DFT results

Within SCAN, NbSiO4 (space group I-4m2) is found to have a density of states within about 0.2 eV of the Fermi level of 0.535 states/eV per atom. Within LDA, VSnTe4 (space group P3m1) is found to have a density of states within about 0.2 eV of the Fermi level of 0.793 states/eV per atom, a spin polarisation near the Fermi level of 53.91 % and a largest spin moment on one atom of 1.493 μB. Within r²SCAN, BSb (space group P4/nmm) (remark: doubtful) is found to have a density of states within about 0.2 eV of the Fermi level of 0.314 states/eV per atom and a mean Fermi velocity of 9.859 10⁵ m/s. Within GGA-PBEsol, NbPS (space group Immm) (+1.5% uniaxial strain along [100]) is found to have a density of states within about 0.2 eV of the Fermi level of 0.580 states/eV per atom, an energy relative to the unstrained cell of 1.476 meV/atom and a uniaxial stress, positive in tension of 2.178 GPa.